According to PBE, Te2MoO9 (P4/mmm) (external pressure of 5 GPa) has a unit cell dimension a of 3.793 angstrom, a cell length c of 11.37 angstrom, a density of 5.026 g/cm³, an avg. NN distance rNN of 1.892 angstrom, a min. Te–1NN distance of 1.897 angstrom and a distance from Te to its farthest first-shell neighbor of 1.910 angstrom.